Computed values

## Al diffusion along the (11-24)[1-100] symmetric tilt grain boundary in hcp Ru
r2SCAN meta-GGA results
remark: this method missed its lab check
energy change on segregation from the lowest-energy site in bulk Ru (negative if energetically favourable): -0.51 eV